Calculated properties

Calculations on the (110) Zr₃FeCu surface [C2/m, no. 12] (film thickness 9.1 Å) with HSE06 (remark: doubtful: it includes the strain energy of another functional's geometry) yield a specific surface energy of 1.92 J/m².